Task: estimate the DFT-r2SCAN result for an H atom (of a hydroxyl; nearest O at 1.034 and 1.46 Å; its O has Ga at 1.81 Å (which has 4 O), Zn at 1.96 Å (4 O)) at interstitial H (charge +1; as a hydroxyl; nearest metals Ga at 2.2 Å, Zn at 2.3 Å, Zn at 2.4 Å, In at 3.1 Å and Ga at 3.1 Å) in low-density amorphous InGaZnO4 (4.75 g/cm³) (remark: such values missed their lab check, which had only other elements; a learned potential made the glass; includes a lasting rearrangement of the glass).
Answer: nuclear quadrupole coupling constant C_Q of ²H 0.127 MHz and asymmetry parameter of the nuclear quadrupole interaction 0.22